Computed values

| Compound | Symmetry | System | Method | Remark | Surface energy per unit area [J/m2] | observed |
|---|---|---|---|---|---|---|
| wurtzite zinc telluride | - | (11-20)-oriented surface, 6.5 Å film | DFT (PBE) | - | 0.22 | ZnTe (F-43m): surface energy = 0.56 J/m² ((110) face, fracture energy, fracture experiments) |
| ordered Cd0.5Zn0.5O | P3m1, no. 156 | (11-20)-oriented surface, 8.4 Å film | DFT (PBEsol) | - | 0.74 | - |
| HfWO4 | Cmmm, no. 65 | (010)-oriented surface, 13.9 Å film | DFT (PBE) | doubtful: it includes the strain energy of another functional's geometry | 0.83 | - |
| LuCoTeSe | P3m1, no. 156 | (11-20)-oriented surface, 3.7 Å film | revPBE | doubtful: it includes the strain energy of another functional's geometry | 0.29 | - |
| hcp copper | - | (0001)-oriented surface, 10.5 Å film | r2SCAN meta-GGA | doubtful: it includes the strain energy of another functional's geometry | 1.56 | Cu (Fm-3m): mean surface energy = 1.725 J/m² |
| Ta5NbC6 | C2/m | (100) surface, 14.2 Å film | r2SCAN meta-GGA | doubtful: it includes the strain energy of another functional's geometry | 3.44 | - |
| ordered Zr0.5Ti0.5Si | P21/m, no. 11 | (100)-oriented surface, 15.4 Å film | DFT-LDA | doubtful: it includes the strain energy of another functional's geometry | 2.13 | - |
| WGeSi | Cmcm, no. 63 | (010)-oriented surface, 4.0 Å film | r2SCAN meta-GGA | doubtful: it includes the strain energy of another functional's geometry | 1.74 | - |
| MoSi2-type Ti2Zn | I4/mmm, no. 139 | (110)-oriented surface, 10.6 Å film | DFT-LDA | doubtful: it includes the strain energy of another functional's geometry | 2.14 | - |
| ordered InP0.5Sb0.5 | R3m, no. 160 | (11-20)-oriented surface, 4.4 Å film | DFT (PBEsol) | - | 0.40 | - |
| Pd | Fd-3m | (001) surface, 6.6 Å film | EAM (force field) | - | 1.67 | Pd (fcc, Fm-3m): mean surface energy = 2.1 J/m² |
| NiAg3 | Pm-3m, no. 221 | (111)-oriented surface, 11.3 Å film | PET-OMAD-S (machine-learned potential) | - | 1.16 | - |